First-principles data

Mg2Pb [Fm-3m], at 2 GPa; mBJ (remark: doubtful: the gap is so narrow that the bands may be inverted); hole mass (harmonic mean over directions) 0.111 m_e; vs measured: Mg2Pb (Fm-3m) at ambient pressure: hole mass 0.35 m_e
L12 MnPd3; PET-OMat-S (machine-learned potential); bulk modulus 139 GPa